Simulation summary

MgO (Fm-3m), Nb on Mg's site, charge +2, spin 1/2, about D4h symmetry, nucleus: Nb with 6 O at 2.00 to 2.09 Å, part of the defect and with the most spin | DD-PBE0 on HSE06 geometries (remark: transition-metal guests' couplings missed their lab check; the orbital term is left out, and may be large) | dipolar ⁹³Nb hyperfine coupling T (A∥ = A_iso + 2T) -109 MHz
monoclinic ZrO2, pair made of an O vacancy and Nb at the Zr position, charge 0, spin 1/2, on the O site with 4 Zr at a mean 2.21 Å, about C1 symmetry, nucleus: Nb with 6 O at 2.04 to 2.26 Å, part of the defect and with the most spin | DD-PBE0 on HSE06 geometries (remark: transition-metal guests' couplings missed their lab check; the orbital term is left out, and may be large) | dipolar ⁹³Nb hyperfine coupling T (A∥ = A_iso + 2T) -89.0 MHz